RPBE ΔSCF on r2SCAN+rVV10 geometries predicts that a Cl atom (in Cl3Hf; bonded to Hf; one of 2 alike) of reacted HfCl4 (split into Cl3Hf (on O and W) and Cl (on W)) on W(110)-(2×1) with 0.5 ML of O in threefold hollow sites (coverage 0.88 per nm²) (remark: not checked against measurements; other products may be lower) has a core-level Cl 2p3/2 binding-energy shift (relative to Cl bonded to Hf in gaseous HfCl4, after adding the adsorbate-free surface's work function) of -2.45 eV.
HSE06 on r2SCAN geometries gives an O atom (bonded to 2 Ga and 1 Zn; 2.82 Å from the defect) at interstitial H (charge -1; as a hydroxyl; nearest metals Zn at 2.4 Å, Zn at 2.5 Å, Ga at 2.6 Å, Ga at 2.8 Å and Zn at 3.0 Å) in Ga-Zn-O in the amorphous phase (Ga:Zn at. ratio 1:1) (remark: such values missed their lab check; a learned potential made the glass; metals trap two of the electrons; includes a lasting rearrangement of the glass) a quadrupole coupling C_Q of ¹⁷O of 4.96 MHz.